First-principles data

an O vacancy near the interface of SiO2 on Si3N4, 5.2 Å into the amorphous SiO2 from interface 2, at a site bonded to 2 Si
functional: HSE
remark: one site in one model; one charge is only metastable; this method missed its lab check
transition level above valence band of amorphous Si3N4 (+1/0): -0.25 eV
transition level below conduction band of amorphous Si3N4 (+1/0): 4.69 eV
transition level above valence band of amorphous SiO2 (+1/0): 2.11 eV
transition level below conduction band of amorphous SiO2 (+1/0): 5.36 eV